Computed values

compound; symmetry; case; functional; remark; result
4H-SiC; -; titanium replacing silicon next to phosphorus replacing silicon, 4H polytype, charge 0, spin 1/2, on the quasi-cubic site of Si and the quasi-cubic site of Si, about C1 symmetry, nucleus: P with 4 C at 1.75 to 1.83 Å, part of the defect, 3.16 Å from the atom with the most spin; DD-PBE0 on HSE06 geometries; -; net spin on the atom (in its Voronoi cell) 0.018 electrons
the gas-phase reaction Hf(CH3O)3Cp + Si(NH2)4 → Hf(NHSi(NH2)3)(CH3O)2Cp + CH3OH; -; "second reactant: a molecular model of an amino group; surface modeled: silicon nitride"; ωB97X-D3(BJ); the new group bends back onto the metal, which a surface may not allow; reaction entropy at 298 K and 1 bar -38.7 J/(mol K)
HfZrO4; Pc; N on O's site next to Y on Zr's site, an ordered alloy, in its lowest form at each charge; DD-r2SCAN; not checked against measurements; "lowest principal value of the elastic dipole (positive if it expands the crystal) (charge 0) 4.1 eV; middle principal value of the elastic dipole (positive if it expands the crystal) (charge 0) 16.4 eV; highest principal value of the elastic dipole (positive if it expands the crystal) (charge 0) 22.8 eV"
(001) TiSi₂ surface; Cmcm; C49 structure, axes a < c < b, 17.8 Å slab, relaxed in the 1×1 cell, cut between atomic planes 1.78 Å apart, with Ti and Si outermost on both sides, for the outermost Si atom; r²SCAN; -; "outward displacement from the bulk site 0.10 Å; lateral displacement from the bulk site 0.18 Å; Bader charge -0.58 e; shortest Si-Si distance 2.345 Å"
a rearranged form of hydroxylated tetragonal SrTiO3(001), SrO-ended, with OH that bridge two Sr and lattice OH, after adsorbing 3.3 HF per nm²; -; 1.21 nm² cell; r2SCAN+rVV10; -; number of broken back bonds in the cell 0
Cl–Si(100)(2×1) with one Si–Cl bond per dimer atom; -; "C atom (in CH2; bonded to 2 H, and to 2 Si of the surface) of reacted CH2 (inserted into a surface Si-Si bond), adsorption density 0.85 nm⁻²"; r2SCAN ΔSCF on r2SCAN+rVV10 geometries; "not checked against measurements; other products may be lower"; "core-level C 1s binding-energy shift (relative to C bonded to 4 H in gaseous CH4) -1.76 eV; initial-state part of the C 1s shift (relative to C bonded to 4 H in gaseous CH4) 1.59 eV; final-state (screening) part of the C 1s shift (relative to C bonded to 4 H in gaseous CH4) -3.35 eV"
AlN; P6₃mc; decohesion between adjacent (101̄1) planes, w-structure, cut plane between atomic layers spaced by 0.39 Å, Al termination on both sides; r2SCAN+rVV10 on r2SCAN geometries; not checked against measurements; peak traction (in rigid separation, estimated at r2SCAN's peak opening) 57.2 GPa
cleavage of the Si–Ge bond by aqueous HF₂⁻ in the Si(GeH₃)(OH)₂-GeH₃ cluster model of SiGe; -; 2 extra explicit H2O, [etchant] = 1 M, associative pathway; PBE0-D3(BJ)/SMD//B3LYP-D4; "this method missed its lab check; the change with temperature is unreliable; ωB97M-V's barriers for Ge and SiGe are far above those from measured etch rates"; log10 of the Eyring rate per bond in s⁻¹ (80 °C, 1 mol/L of etchant) 3.7
Zn(C₂H₅)F(a) → Zn(C₂H₅)(a) + F(a) on the Pt(111) facet; -; -; r2SCAN+rVV10//rev-vdW-DF2; the same calculation in rev-vdW-DF2 missed its lab check; "activation barrier from the adsorbed reactant 0.41 eV; energy of the transition state relative to the gas-phase reactant -1.18 eV"
the gas-phase protolysis Ni(CH2CHCH2)Cp + PH3 → Ni(PH2)Cp + CH3CHCH2; -; -; PW6B95-D3(BJ)//ωB97X-D3(BJ); the same calculation in ωB97M-V missed its lab check on activation energies; activation enthalpy at 298 K (from separated reactants, singlet path) 71.0 kJ/mol
amorphous In-Ga-Zn oxide (In:Ga:Zn = 2:1:2); -; "O atom (bonded to 1 Ga and 3 Zn; 2.61 Å from the defect) at interstitial H (charge +1; as a hydroxyl; nearest metals Zn at 2.4 Å, In at 2.7 Å, In at 2.7 Å, In at 2.8 Å and Zn at 2.9 Å)"; LAK on r2SCAN geometries; "such values missed their lab check; a learned potential made the glass; the sign means little, as η is near 1"; quadrupole coupling C_Q of ¹⁷O -1.89 MHz
cubic In₂O₃; -; tellurium replacing oxygen, M_tot = 1 μ_B at q = +1, M_tot = 0 μ_B at q = 0; DD-r2SCAN; "one charge is never the lowest (negative U); the host also self-traps holes; such values missed their lab check"; emission width at 0 K (hole capture at charge 0) 0.37 eV
amorphous indium gallium zinc oxide with an atomic ratio of In:Ga:Zn = 3:1:1; -; O atom (bonded to 2 In and 1 Ga at 1.83 to 2.09 Å), undefected host, quenched structure no. 7; r2SCAN with semicore states; "such values missed their lab check; a learned potential made the glass"; quadrupole coupling C_Q of ¹⁷O 5.47 MHz
H abstraction from adsorbed BHOC(CH₃)(CHC(CH₃)(O)), giving BOC(CH₃)(CHC(CH₃)(O))* + H*, on Mo(111); -; -; rev-vdW-DF2; not checked against measurements; reaction energy (each species adsorbed separately) -0.06 eV
Al_Hf at the (1̄11) twin boundary in monoclinic HfO₂; -; q = -1, boundary area per solute 1.32 nm²; r²SCAN; "not checked against measurements; no finite-size charge correction; the two grains differ in potential"; segregation energy from a substitutional site in bulk HfO2 (negative if bound) (most stable site) -0.60 eV
Al substituting for Ga, with F added, near the a-Al₂O₃/a-InGaZnO₄ interface; -; distance from interface 1 into the amorphous InGaZnO₄: 0.4 Å; HISS; "one site in one model; a metastable level in HSE06; the glass itself may hold the carrier; includes a wider rearrangement of the stack; involves a charge at which the stack's own anions bond to each other; the same calculation in HSE06 missed its lab check"; transition level above valence band of amorphous InGaZnO4 (+2/+1) 2.92 eV
interfacial In in a coherent heterostructure of Cu(111) and two h-BN layers; -; solute on the most compressed Cu site, one per 0.66 nm², 1:1 cell match, 0° rotation, BN strain 0.7% and 0.7%; r2SCAN+rVV10; "not checked against measurements; an idealized interface, with no sites tried inside the BN"; segregation energy from a substitutional site in bulk Cu (negative if bound) 0.10 eV
gaseous Si(CF3)Cl; -; name: chloro(trifluoromethyl)silicon; binary-encounter-Bethe (BEB) theory on G0W0 levels//ωB97X-D3(BJ); not checked against measurements; "electron-impact ionization rate coefficient (Maxwellian electrons, kT = 2 eV) 1.6e-16 m³/s; electron-impact ionization rate coefficient (Maxwellian electrons, kT = 3 eV) 1.5e-15 m³/s; electron-impact ionization rate coefficient (Maxwellian electrons, kT = 5 eV) 1.1e-14 m³/s; electron-impact ionization rate coefficient (Maxwellian electrons, kT = 10 eV) 6.5e-14 m³/s"
bare rutile TiO₂(110); -; "band of the skeletal bend at Ti bonded to six O (mixed with the symmetric Hf-O stretch of O bonded to Hf and two Ti; one mode per cell) at the reacting site after the step HfCl4 → HfCl3* + Cl*, cell area 1.1 nm²"; GGA-PBEsol; "not checked against measurements; the product may have lower forms"; infrared intensity (per cell, field normal to the surface) 95 km/mol
H₃O⁺-mediated Ge–O bond hydrolysis in Ge(OH)₃–OGe(OH)₃ (GeO₂ cluster model) in aqueous solution; -; associative path, 1 extra explicit water, 1 M etchant; r2SCAN-D4/SMD//B3LYP-D4; "this method missed its lab check; the change with temperature is unreliable; with so few waters the barrier may be far off"; "log10 of the Eyring rate per bond in s⁻¹ (80 °C, 1 mol/L of etchant) 4.1; log10 of the Eyring rate per bond in s⁻¹ (160 °C, 1 mol/L of etchant) 4.1"
hydroxyl-terminated cubic bixbyite Y₂O₃(111) carrying 3.1 bridging OH groups per nm², after 1.0 OH groups per nm² were each replaced by one Br; -; 1.94 nm² surface cell; r2SCAN+rVV10; -; number of broken back bonds in the cell 0
Gd-doped tetragonal (P42/nmc) Hf₀.₇₅Zr₀.₂₅O₂ with Gd on 12.5% of cation sites and compensating vacancies on 3.12% of O sites; -; σ = 0, single SQS configuration, Hf₂₁Zr₇Gd₄O₆₂; r2SCAN+rVV10; "not checked against measurements; the cell is held, and may deform if free; nearer to cubic than to tetragonal"; mean optical permittivity 4.76
missing O atom near the interface of amorphous ZrO₂ with amorphous SiO₂; -; in a-ZrO₂ 4.0 Å from interface 2, at a site bound to 3 Zr, Fermi energy at the a-ZrO₂ valence-band edge, against the isolated O₂ molecule; r²SCAN; "one site in one model; not checked against measurements"; "formation energy (charge +1) 3.40 eV; formation energy (charge 0) 6.19 eV"
NiSi₂; Fm3̄m; Au dissolved, rich limits from the elemental reference phases or the onset of spontaneous vacancy formation, neglecting secondary compound phases; RPBE on r2SCAN geometries; not checked against measurements; "equilibrium activation energy of diffusion as an interstitial, from its most stable site (Ni-rich) 5.03 eV; equilibrium activation energy of diffusion as an interstitial, from its most stable site (Si-rich) 4.56 eV"
suspended 6-cation-layer-thick TiO₂ membrane cut parallel to the (101) plane of anatase (I41/amd); -; p(2×1), clean surfaces, 2 substitutional Lu at Ti sites with 1 O vacancy per 39 Å² cell, dopants in the middle of the film; one-shot HSE06 on r2SCAN+rVV10 orbitals and geometries; "not checked against measurements; the k-mesh can miss a band edge; 4f levels left out"; "ionisation energy (face with the higher vacuum level) 8.42 eV; ionisation energy (face with the lower vacuum level) 7.93 eV"
WC; P6̄m2; migration of the nitrogen interstitial, N replacing C at rest, the C atom expelled, fastest diffusion direction, almost isotropic, under 1 bar of N₂ gas, ideal dilute solution, no compound phase; RPBE + harmonic transition-state theory on rescaled r2SCAN geometries and vibrations; "not checked against measurements; a lower path may have been missed"; "log10 of the permeability in atoms/(m s) (100 °C) -70.5; log10 of the permeability in atoms/(m s) (400 °C) -30.8; log10 of the permeability in atoms/(m s) (800 °C) -12.3"
Pd substituting for one Si atom at a depth of 3.0 Å in Co/Si-terminated CoSi(100); -; -; rev-vdW-DF2; "this method missed its lab check on pure metals; the clean slab may be magnetic"; substitution energy (Pd taken from solid Pd, Si returned to solid Si) 2.07 eV
SiO2 on Si3N4; -; "N atom (bonded to 1 N at 1.43 Å and 2 Si at 1.72 to 1.74 Å; 3.5 Å from the defect's centre; 3.0 Å into the amorphous Si3N4 from the interface) at interstitial O (charge 0; 0.5 Å into the amorphous Si3N4 from the interface) in a stack"; PBEsol ΔSCF on HSE06 geometries; "atoms' shifts narrowly missed their lab check; one small model of the interface"; "core-level N 1s binding-energy shift (relative to the same atom without the defect) 1.11 eV; initial-state part of the N 1s shift (relative to the same atom without the defect) 1.08 eV; final-state (screening) part of the N 1s shift (relative to the same atom without the defect) 0.03 eV"
amorphous In-Ga-Zn oxide (In:Ga:Zn = 2:3:1); -; Ga atom (bonded to 5 O at 1.86 to 2.33 Å), defect-free, quenched sample 4; LAK on r2SCAN geometries; "such values missed their lab check; a learned potential made the glass"; quadrupole coupling C_Q of ⁷¹Ga -9.4 MHz
initially bare GaAs(110), after adsorbing 26.6 O per nm²; -; removal of one surface atom as Ga(g), 1.35 nm² cell; HSE06//r2SCAN+rVV10; "not checked against measurements; a rebuilt layer, which a real surface needn't reach; an upper bound"; removal energy (at the easiest site found, with any ligands taken from the surface) 6.51 eV
bare NiSi(010), in the setting Pnma, whose b is the shortest axis; -; "F atom (in F4Ta; bonded to Ta; one of 3 alike) of reacted TaF5 (split into F4Ta (on Si) and F (on Si)), coverage 0.89 per nm²"; r2SCAN+rVV10; "the thin slab distorts; the surface is metastable, as it has a lower form; other products may be lower"; "bond length F-Ta 1.90 Å; height above the adsorbate-free surface's top heavy atom 2.2 Å"
bare (111)-oriented Ir; -; band of the up-and-down vibration of H bonded to three Ir (one mode per cell) at the reacting site before the step F* + H* → HF (earlier: HF dissociates at a bond to H), cell area 1.0 nm²; GGA-PBEsol; such values missed their lab check in r2SCAN+rVV10; harmonic wavenumber 1162 cm-1